hexagonal GaTe, Ga-site Cl (Cl_Ga), 1 of 16 replaced
functional: rVV10
substitution energy E_sub: 0.52 eV

C3 N4 Nb6 Ta1 (space group No. 8), N-site Cl (Cl_N) (site 4 of 4), 1 of 12 replaced
functional: SevenNet-0 (machine-learned potential)
substitution energy E_sub: 1.98 eV

S3 Te1 Zn4 (space group No. 38), Te-site Se (Se_Te), 1 of 4 replaced
functional: r2SCAN
substitution energy E_sub: -1.01 eV

gamma2-Mn5Al8 (space group No. 160), Mn-site Mg (Mg_Mn) (next to 6 Al and 6 Mn), 1 of 10 replaced
functional: HSE06
remark: doubtful: it includes the strain energy of another functional's geometry
substitution energy E_sub: -0.10 eV

Ba1 H4 O4 P2 (space group No. 68), O-site Cl (Cl_O), 1 of 16 replaced
functional: SevenNet-l3i5+D3(BJ) (machine-learned potential)
substitution energy E_sub: 2.19 eV

W2B (space group I4/mcm), Al substituting for B, 1 in 8
functional: PET-OMAD-S (machine-learned potential)
substitution energy E_sub: 1.97 eV

Ga8P3As2Sb3 (space group P3m1), Sn substituting for Ga (next to 1 P and 3 Sb), 1 in 24
functional: SevenNet-l3i5 (machine-learned potential)
substitution energy E_sub: 0.68 eV

C15 TiCo2 (space group Fd-3m), Ag substituting for Co, 1 in 16
functional: r2SCAN
substitution energy E_sub: 1.85 eV